DFT results

[r2SCAN+rVV10] antipolar Pbca-ZrO2 with 6.25% of the host cations replaced by silicon, epitaxially strained to the (111) plane of the polar phase at +3% biaxial strain, in its own lowest-energy orientation, single Zr30Si2O64 SQS (remark: not checked against measurements): E − E(monoclinic film) = 74.9 meV per formula unit
[r2SCAN+rVV10] Si-doped tetragonal Hf0.5Zr0.5O2 (P42/nmc) with 6.25% of the cation sites substituted, epitaxially strained to the (001) plane of the polar phase at 0% biaxial strain, in its own lowest-energy orientation, single Hf15Zr15Si2O64 SQS (remark: this method missed its lab check; the monoclinic phase is strongly distorted; the tetragonal cell is distorted, and is tetragonal only on average): E − E(monoclinic film) = -9.9 meV per formula unit
[PBEsol] tetragonal (P42/nmc) ZrO2 with Al on 6.25% of the cation sites and compensating vacancies on 1.56% of the O sites, clamped to the polar phase's (111) plane at +3% biaxial strain, in its own lowest orientation, one quasi-random Zr30Al2O63 cell (remark: the same calculation in r2SCAN+rVV10 missed its lab check; the tetragonal cell is distorted, and is tetragonal only on average): E − E(monoclinic film) = 15.0 meV per formula unit
[r²SCAN] polar orthorhombic Hf0.5Zr0.5O2 (space group 29) with cation-site Al at 6.25% and compensating O vacancies on 1.56% of the O sublattice, epitaxially strained to the (111) plane of the polar phase at +3% biaxial strain, in its own lowest-energy orientation, single Hf15Zr15Al2O63 SQS (remark: not checked against measurements; the best-oriented polar phase is strongly distorted): E − E(monoclinic film) = 40.7 meV per formula unit
[HSE06 on r2SCAN+rVV10 geometries] Si-doped tetragonal HfO2 (P42/nmc) with 6.25% of the cation sites substituted, epitaxially strained to the (111) plane of the polar phase at -3% biaxial strain, in its own lowest-energy orientation, single Hf30Si2O64 SQS (remark: the same calculation in r2SCAN+rVV10 missed its lab check; the monoclinic phase is strongly distorted; the tetragonal cell is distorted, and is tetragonal only on average): E − E(monoclinic film) = -30.0 meV per formula unit
[r²SCAN] antipolar orthorhombic (Pbca) HfO2 with Al on 6.25% of the cation sites and compensating vacancies on 1.56% of the O sites, clamped to the polar phase's (001) plane at +3% biaxial strain, in its own lowest orientation, one quasi-random Hf30Al2O63 cell (remark: not checked against measurements): E − E(monoclinic film) = 127.0 meV per formula unit
[PBEsol] antipolar orthorhombic (Pbca) Hf0.5Zr0.5O2 with Ga on 6.25% of the cation sites and compensating vacancies on 1.56% of the O sites, clamped to the polar phase's (001) plane at +3% biaxial strain, in its own lowest orientation, one quasi-random Hf15Zr15Ga2O63 cell (remark: not checked against measurements): E − E(monoclinic film) = 101.1 meV per formula unit
[r²SCAN] antipolar Pbca-HfO2 with 6.25% of the host cations replaced by titanium, epitaxially strained to the (001) plane of the polar phase at +3% biaxial strain, in its own lowest-energy orientation, single Hf30Ti2O64 SQS (remark: not checked against measurements): E − E(monoclinic film) = 116.3 meV per formula unit